DFT results

| Compound | Space group | System | Theory | Remark | Result |
|---|---|---|---|---|---|
| 4H-silicon carbide | P63mc | V_Si–O_i complex, 4H polytype, charge -1, spin 1/2, on the hexagonal site of Si, about Cs symmetry, nucleus: O with 2 C at 1.51 Å, part of the defect, 2.38 Å from the atom with the most spin | DD-PBE0 on HSE06 geometries | - | ¹⁷O isotropic hyperfine coupling constant -88.8 MHz; anisotropic ¹⁷O hyperfine coupling constant b (A∥ = a + 2b) -6.10 MHz; ¹⁷O nuclear quadrupole coupling e²Qq/h -12.8 MHz; N↑ − N↓ in the atom's Voronoi cell 0.050 electrons |
| reaction of gaseous PtCl2(CO)2 with 4 SiH3Cl(g) to give solid PtSi, 3 SiCl2(g), 2 CO(g) and 6 H2(g) | - | - | ωB97M(2) with measured sublimation enthalpies and rev-vdW-DF2's formation energy of the solid | the same calculation in ωB97M-V missed its lab check | ΔrH(298 K) 1.78 eV |
| gas-phase reaction CH2NCCH → CHCNCH + H | - | - | a collision-limit estimate on ωB97M(2)//PBE0-D3(BJ) with Lindemann falloff | not checked against measurements | log10 of the upper limit to the rate constant in s⁻¹ at 300 °C in 100 Pa of N2 -21.2 |
| the gas-phase dissociative electron attachment e⁻ + n-C3F7 → C2F5 + CF2⁻ | - | parent molecule: heptafluoropropyl radical | r²SCAN-D4//ωB97X-D3(BJ) | not checked against measurements | reaction threshold energy from thermochemistry at 0 K 1.99 eV |
| decomposition of surface-bound MoOBr3 to surface-bound MoOBr2 and bromine adatom on Mo(110) | - | - | optB88-vdW//rev-vdW-DF2 | the same calculation in rev-vdW-DF2 missed its lab check; further bonds break past the saddle | activation energy (Ea) relative to the adsorbed reactant state 0.07 eV |
| polar orthorhombic (Pca21) HfO2 with Ca on 6.25% of the cation sites and compensating vacancies on 3.12% of the O sites | - | (001) film at 0% biaxial strain, one quasi-random Hf30Ca2O62 cell | DFT-LDA | not checked against measurements | a-axis lattice constant 5.190 Å; unit-cell edge b 4.981 Å; lattice constant c 5.038 Å |
| α-cristobalite SiO2(101) slab with single (Q3) silanols at a coverage of 4.9 nm⁻² | - | C atom (in C12H15HfS; bonded to H, 2 C and Hf; one of 8 alike) of the adsorbed product of the step O-Hf(MeCp)2(OMe)* + H2S → O-Hf(MeCp)2(SH)* + MeOH (earlier: Hf(MeCp)2Me(OMe) binds at O-H and loses Me as CH4), coverage = 0.61/nm2 | PBEsol ΔSCF on r²SCAN+rVV10 geometries | not checked against measurements; the product may have lower forms | core-level C 1s binding-energy shift (relative to C bonded to H, 2 C and Hf in gaseous Hf(MeCp)2Me(OMe), 1.42, 1.42 and 2.50 Å from its heavy neighbours) 0.38 eV |
| the aqueous cleavage of the Si-O bond of SiH(OSiH3)2-OSiH3 (a cluster model of hydrogen silsesquioxane) by acid hydrolysis with H3O⁺ | - | 3 further explicit waters, etchant at 1 mol/L, an alternative to the lowest path found, associative path | PBE0-D3(BJ)/SMD//B3LYP-D4 | this method missed its lab check; probably too high, as the hydronium must stay beside the bond | Δ‡G at 25 °C (greatest increase from the reactants or any preceding local minimum) 92.1 kJ mol⁻¹ |